DFT results

formula & symmetry & functional & result \\
\hline
Y5Ga2Pb13 & No. 123 & DFT (r2SCAN) & formation energy from the elements -0.38 eV/atom \\
MoO2 & I4/m & r²SCAN+U & modulus of rigidity (G) 32 GPa; tensile modulus 89 GPa \\